DFT results

Q: What does PET-OMat-S (machine-learned potential) give for neutral Ti_Mg in MgTi₃Co₄ (R3̄m) (32 atoms per supercell, pure elements as reference)?
A: The formation energy is -0.61 eV.

Task: estimate the r²SCAN result for neutral V_La in La₂IrPt₃Ga₄ (P4̄m2) (30 atoms per supercell, pure elements as reference).
Answer: formation energy 4.41 eV

Task: estimate the r2SCAN+rVV10 result for neutral V_P (next to 3 Al and 1 Ga) in GaAl₂N₂P (P1) (24 atoms per supercell, pure elements as reference) (remark: doubtful: it includes the strain energy of another functional's geometry).
Answer: formation energy 2.39 eV

Q: What does r²SCAN give for a neutral Ni-on-Co antisite in CoNi2 (Immm) (27-atom cell, Ni-rich)?
A: The formation energy is 0.01 eV.

Q: What does MACE-MPA-0 (machine-learned potential) give for neutral Hᵢ in SrPtAu₁₁ (P1̄) (26 atoms per supercell, pure elements as reference)?
A: The formation energy is 0.30 eV.

Q: What does GGA-PBEsol give for neutral V_Ir in LaIr₂GeSi (I4mm) (25 atoms per supercell, pure elements as reference)?
A: The formation energy is 1.76 eV.

Task: estimate the GGA-PBEsol result for a neutral Mg-on-Si antisite (9-fold site) in MgScPt4Si2 (Amm2) (24-atom cell, from the pure elements).
Answer: formation energy 1.06 eV

Q: What does r2SCAN+D3(BJ) give for a neutral He interstitial in RaSnF6 (R-3) (24-atom cell, from the pure elements) (remark: doubtful: the cell isn't fully relaxed)?
A: The formation energy is 0.86 eV.

Q: What does r²SCAN give for neutral V_Sc (6-fold site) in Sc₅CSe₄ (I4/m) (30 atoms per supercell, pure elements as reference)?
A: The formation energy is 1.86 eV.

Q: What does HSE06 give for neutral V_I (6-fold site) in Ba₄BiI₅ (Immm) (30 atoms per supercell, pure elements as reference)?
A: The formation energy is 3.59 eV.

Task: estimate the GGA-PBEsol result for neutral Rh_Pt (next to 4 Pt and 8 Rh) in Rh₃Pt₅ (C2) (Pt-rich environment, 32 atoms per supercell).
Answer: formation energy 0.02 eV

Q: What does LDA give for neutral S_Cu in MgCuSnS₄ (Imma) (28 atoms per supercell, pure elements as reference) (remark: doubtful: it includes the strain energy of another functional's geometry)?
A: The formation energy is 1.30 eV.

Q: What does r2SCAN+rVV10 give for neutral V_In (site 4 of 4) in ordered In₀.₅Ga₀.₁₂₅Al₀.₃₇₅P (Pm) (32 atoms per supercell, pure elements as reference) (remark: doubtful)?
A: The formation energy is 4.35 eV.

Task: estimate the r²SCAN result for neutral Bᵢ in Ba₆AgN (R3̄) (32 atoms per supercell, pure elements as reference).
Answer: formation energy -0.45 eV

Q: What does r²SCAN give for neutral Pd_Pt (4-fold site) in Ca₂Pt₃PdSi₄ (C222) (30 atoms per supercell, pure elements as reference)?
A: The formation energy is 0.51 eV.

Q: What does optB86b-vdW give for neutral Hᵢ in Ca₄La₂As₃O₂ (I4/mmm) (44 atoms per supercell, pure elements as reference) (remark: doubtful: it includes the strain energy of another functional's geometry)?
A: The formation energy is -0.74 eV.